PBEsol run on Fe2Si [P4/mmm], (101) surface, 10.5 Å film finished: density of electronic states g(E) within roughly 0.2 eV on either side of the Fermi level = 0.767 states/eV per atom, spin polarisation near the Fermi level = -0.73 %, maximum site-projected spin moment = 2.628 μB